At the HSE06 level, ordered Cs0.5Li0.5H (space group R3m, no. 160) shows a formation energy per atom of -0.04 eV per atom.
At the HSE06 level, MgInGaTe4 (space group I-4, no. 82) shows a me* of 0.17 mₑ.
At the r2SCAN+rVV10 level, Rb2TiCl4Br2 (space group I4/mmm, no. 139) ((001) biaxial strain, ε = +2.4%) shows a calculated band gap of 1.94 eV.
At the LAK level, Cu2SnS2Se (space group Imm2, no. 44) (remark: doubtful: it includes the strain energy of another functional's geometry) shows a formation energy per atom of -0.45 eV per atom.
According to PBEsol, Y2AuGe (space group Amm2) (on the lattice of Y2PdGe) has a lowest Γ-point phonon frequency excluding acoustic modes (imaginary reported as negative) of 86.83 cm^-1.
According to HISS, HfSnS2Te2 (space group P3m1, no. 156) (ε = +3% along [11-20], all other strain components zero) has a calculated band gap of 0.00 eV.
At the r2SCAN level, YGaSe2 (space group Pm) (on the lattice of LaGaSe2) shows a calculated direct band gap of 1.150 eV.
At the PET-OMAD-S (machine-learned potential) level, CsLi2TeBr (space group I4mm, no. 107) shows a lowest Γ-point phonon frequency excluding acoustic modes (imaginary reported as negative) of 48.44 cm^-1, an average lattice thermal conductivity at 300 K of 0.637 W/(m·K), a κph(300 K) perpendicular to the c axis of 0.798 W/(m·K), a c-axis phonon thermal conductivity κph at T = 300 K of 0.314 W/(m·K) and a mean κ_lat of the monoisotopic crystal at T = 300 K of 0.644 W/(m·K).
At the PBEsol level, MgRhCu2 (space group I4/mmm, no. 139) shows a lowest Γ-point phonon frequency excluding acoustic modes (imaginary reported as negative) of 157.9 cm^-1.
At the PBEsol+D4 level, ordered Al0.5In0.5N (space group P-4m2, no. 115) (+3% uniaxial deformation along [100]) (remark: without LO-TO splitting) shows a top zone-centre optical mode of 634 cm^-1.
According to WC, VRuAgZn (space group F-43m, no. 216) (in the VRuRhZn lattice) has a net magnetic moment μ of 0.19 μ_B/atom.
According to r2SCAN, Mg2ZnO3 (space group Immm, no. 71) (4 GPa) has an average lattice thermal conductivity at 300 K of 23.53 W/(m·K) and a mean κ_lat of the monoisotopic crystal at T = 300 K of 24.27 W/(m·K).